First-principles data

At the r2SCAN+rVV10 level, cubic HoHg(111)/hexagonal Ti2InN(0001) shows an interfacial work of separation of 2.98 J/m2, a shortest interatomic distance across the interface of 2.83 Å and a work function of HoHg minus that of Ti2InN of -1.10 eV. At the r2SCAN+rVV10 with HSE06 band edges level, a cubic Th(100)/tetragonal PrOBr(001) Schottky contact (remark: this method failed a lab check: a barrier's change between two metals on one substrate; 4f levels left out) shows a Schottky barrier to the conduction band of 0.98 eV and a Schottky barrier to the valence band of 4.40 eV. According to r²SCAN, tantalum in titanium has a dγ_SF/dc of -13.453 mJ/m² per at.%, a SF energy of the undoped metal of 349.498 mJ/m² and a misfit volume ΔV of 1.030 Å³. According to r2SCAN with HSE06 band edges, Pt3Sr in contact with amorphous SiO2 (remark: a learned potential made the glass; doubtful) has a Schottky barrier to the valence band of 5.881 eV. At the r2SCAN+rVV10 with HSE06 band edges level, the cubic AlP(110)/monoclinic In2Ge2O7(110) heterointerface shows a valence band lineup (AlP measured from In2Ge2O7) of 3.04 eV and a conduction band lineup (AlP measured from In2Ge2O7) of 1.43 eV. At the r2SCAN with HSE06 band edges level, Ca on In2AsP(001) (remark: this method failed a lab check: a barrier's change between two contacts on one III–V crystal; this method failed a lab check: a barrier's change between two nitrides or other such compounds on Si or Ge) shows a Schottky barrier to the conduction band of -0.57 eV and a Schottky barrier to the valence band of 1.32 eV. At the r²SCAN level, TiRh3/O-terminated diamond(100) shows a specific interface energy γi of -4.74 J/m2. At the r2SCAN with HSE06 band edges level, Ti3Au/InGaAs2(001) (remark: this method failed its lab check) shows a Schottky barrier to the conduction band of -0.10 eV and a Schottky barrier to the valence band of 0.62 eV.